Computed values

## gaseous Ga(SH)3, name: tris(sulfanyl)gallium
ωB97X-D3(BJ) results
distance between the central Ga atom and a coordinating S atom: 2.184 angstrom
S–Ga–S angle: 120 deg